Simulation summary

Within DFT-PBEsol, Na2 S3 Sb2 Se1 in #6 is found to have a computed band gap Eg of 0.81 eV.
A (100) slab of Ca1 Co2 Si2 in #139 (5.8 Å film) was studied in DFT-r2SCAN, where its computed band gap Eg equals 0.00 eV.
Ag2 Ba1 S1 Se2 Sn1 Te1 in #1 was studied in DFT-HSE06, where its computed band gap Eg equals 1.08 eV.
Within DFT-PBEsol, a (110) slab of Mg1 Ta1 Ti1 in #129 (9.2 Å film) is found to have a computed band gap Eg of 0.00 eV.
Within HSEsol, a (11-20) film of Ag3 Pt1 (about 8 Å thick ({110} on the underlying cubic axes), with Cu for the outermost Ag) is found to have a computed band gap Eg of 0.00 eV.
B2 Co2 Gd1 in #139 was studied in DFT-HSE06, where its computed band gap Eg equals 0.00 eV.
A (100) slab of Ag6 Au2 Mn1 in #12 (11.7 Å film) was studied in DFT-PBEsol, where its computed band gap Eg equals 0.00 eV.
Within DFT-HSE06, Sb2 Si1 V4 in #140 is found to have a computed band gap Eg of 0.00 eV.
Bi2 O5 Si1 in #36 was studied in DFT-HSE06, where its computed band gap Eg equals 4.02 eV.
Within r²SCAN+SOC, a (010) slab of Al2 Ca2 Ga1 in #12 (6.7 Å film) is found to have a computed band gap Eg of 0.00 eV.
A (001) slab of Po1 Sr1 in #225 (10.1 Å film) was studied in DFT-PBEsol, where its computed band gap Eg equals 1.64 eV.
P2 Pd7 Sn1 in #69 was studied in DFT-PBEsol (remark: doubtful: it relaxed to a cell whose proportions differ from the given one's by over 8%), where its computed band gap Eg equals 0.00 eV.